Simulation summary

| formula | space group | case | theory | carbon-13 contact hyperfine coupling [MHz] | ¹³C anisotropic hyperfine parameter b (A∥ = a + 2b) [MHz] | local spin population from Voronoi analysis [electrons] | atomic s spin population ρs (PAW sphere) [electrons] | p contribution to the site's PAW-sphere spin magnetisation [electrons] |
|---|---|---|---|---|---|---|---|---|
| 4H-SiC | P63mc | C on Si's site next to Mg on Si's site, 4H polytype, charge -1, spin 1/2, on the quasi-cubic site of Si and the quasi-cubic site of Si, about C1 symmetry, nucleus: C with 4 Si at 1.88 to 1.90 Å, 2.91 Å from the atom with the most spin | HSE06 | 12.5 | 4.68 | 0.041 | 0.003 | 0.024 |
| cubic diamond (C) | - | substitutional Li atom (Li_C), charge -1, spin 1, about Cs symmetry, nucleus: C with 4 C at 1.53 to 1.55 Å, 2.38 Å from the atom with the most spin, mean of 2 alike | HSE06 | 13.4 | 2.31 | 0.033 | 0.004 | 0.022 |